First-principles data

HgPuH2Cl8 (space group P-1) by r2SCAN+rVV10 -> main component V_zz of the EFG tensor at Hg 14.2 ×10²¹ V/m², Hg quadrupolar asymmetry parameter η_Q 0.35, absolute value of eQV_zz/h at the mercury nucleus 133 MHz, Hg NQR frequency ν_NQR (highest line) 67.6 MHz
Ti6IrSe2 (space group #189), Mössbauer signal from 193Ir nuclei by r2SCAN -> QS(Ir) 5.67 mm/s, main component V_zz of the EFG tensor at Ir 36.8 ×10²¹ V/m², Ir quadrupolar asymmetry parameter η_Q 0.00
AuZn5Ga2 (space group #8), Mössbauer signal from 197Au nuclei by r2SCAN -> QS(Au) 2.74 mm/s, main component V_zz of the EFG tensor at Au 25.5 ×10²¹ V/m², Au quadrupolar asymmetry parameter η_Q 0.27
La3BCCl3 (space group #2) by r2SCAN -> formation energy per atom -1.73 eV per atom
Al2Ge2O7 (space group #15), O_i by HSE06 -> double donor level (2+/+) above E_v 0.57 eV, double donor level (2+/+) below E_c 5.06 eV
AgMgAsO4 (space group #82), Ag_Mg, at the chemical potentials of the host's decomposition phases by r2SCAN with HSE06 band edges (remark: further charges may be stable) -> formation energy with the Fermi level at midgap 0.66 eV
Zr2NiAs2 (space group P63/mmc), holes by r2SCAN + SOC (remark: The undoped crystal's own electrons and holes change the coefficient by 10 μV/K or more up to 10²¹ per cm³ at 300 K, up to 10²¹ at 600 K and up to 10²¹ at 900 K, and the second set's often at heavier doping and lower temperature too. Those values, of which some even have their sign reversed, hang on the overlap, and on giving electrons and holes the same relaxation time. r2SCAN can close a real gap. HSE06 gives these bands no gap) -> S at carrier concentration 1e+21 cm⁻³ and T = 900 K -8 μV/K
RbNa2CrF8 (space group #2) by r2SCAN+U -> effective DOS N_v (T = 300 K) 3.7e+20 cm⁻³, depth of the opposite-spin valence-band top below the VBM 1.06 eV
Zr2AuO (space group Cmcm) by r2SCAN -> main component V_zz of the EFG tensor at Au 32.2 ×10²¹ V/m², Au quadrupolar asymmetry parameter η_Q 0.19, absolute value of eQV_zz/h at the gold nucleus 426 MHz, Au NQR frequency ν_NQR (highest line) 214 MHz
Mg2Ir3P (space group #166), Mössbauer signal from 193Ir nuclei by r2SCAN -> QS(Ir) -3.34 mm/s, main component V_zz of the EFG tensor at Ir -21.2 ×10²¹ V/m², Ir quadrupolar asymmetry parameter η_Q 0.35
bilayer Mn2NiSe4 by r2SCAN+rVV10 (remark: this method failed a lab check: work of separation) -> separation energy per unit area 0.429 J/m2
TlHgAsS3 (space group #64) by r2SCAN+rVV10 -> main component V_zz of the EFG tensor at Hg -25.1 ×10²¹ V/m², Hg quadrupolar asymmetry parameter η_Q 0.15, absolute value of eQV_zz/h at the mercury nucleus 235 MHz, Hg NQR frequency ν_NQR (highest line) 118 MHz
BaIrAgGa2 (space group P4/mmm), 193Ir Mössbauer spectrum by r2SCAN -> QS(Ir) -0.19 mm/s, main component V_zz of the EFG tensor at Ir -1.25 ×10²¹ V/m², Ir quadrupolar asymmetry parameter η_Q 0.00
LiFeGe2O6 (space group #15) by r2SCAN + SOC -> MCA constant 0.047 MJ/m³, MCA energy 0.032 meV per magnetic atom
spinel ZnGa2O4 (space group Fd-3m), Mg on Ga's site, in the growth that favours it most by r2SCAN with HSE06 band edges (remark: further charges may be stable) -> formation energy with the Fermi level at midgap 0.62 eV
Rb2MgFeH6 (space group #164), temperature: 300 K by r2SCAN -> heat-capacity-weighted anharmonic linewidth-to-frequency ratio in percent 2.2
MnNiPd3 (space group #63) by r2SCAN + SOC -> MCA constant 0.43 MJ/m³, MCA energy 0.094 meV per magnetic atom
ScZr2NiIr2Al3 (space group Amm2), 193Ir Mössbauer spectrum by r2SCAN -> QS(Ir) 6.14 mm/s, main component V_zz of the EFG tensor at Ir 39.8 ×10²¹ V/m², Ir quadrupolar asymmetry parameter η_Q 0.05
Ti8Zn (space group #139) by r2SCAN -> electron population outside the atomic regions per formula unit 0.22
SrAuAl3 (space group #107) by r2SCAN -> main component V_zz of the EFG tensor at Au -7.27 ×10²¹ V/m², Au quadrupolar asymmetry parameter η_Q 0.00
La5InGa2 (space group #140) by r2SCAN -> absolute value of eQV_zz/h at the gallium nucleus 12.3 MHz, Ga NQR frequency ν_NQR (highest line) 6.14 MHz
Mn3Ir (space group #123) by r2SCAN -> main component V_zz of the EFG tensor at Ir 0.82 ×10²¹ V/m², Ir quadrupolar asymmetry parameter η_Q 0.00, absolute value of eQV_zz/h at the iridium nucleus 16.2 MHz, Ir NQR frequency ν_NQR (highest line) 8.08 MHz
CaFeIn5 (space group #123) by r2SCAN -> E above hull 68 meV per atom
TiVMn2 (space group #225) by r2SCAN -> second-order elastic constant C12 -6.5 GPa